When a neutral sulfur antisite on the selenium site (S$_{\mathrm{Se}}$) (site 5 of 5) in Be$_2$Zn$_4$SSe$_5$ in P3m1, no. 156 (48-atom cell) is calculated with RS-DDH, the calculated maximum bandgap in the neighbourhood of the Fermi energy is 2.992 eV and the calculated occupied-unoccupied gap is 2.992 eV. When a neutral mercury self-interstitial (Hg$_{\mathrm{i}}$) in calcium mercury bromide (Ca$_2$HgBr$_6$) in C2/m, no. 12 (27-atom cell) is calculated with optB88-vdW, the calculated maximum bandgap in the neighbourhood of the Fermi energy is 1.379 eV and the calculated occupied-unoccupied gap is 0.997 eV.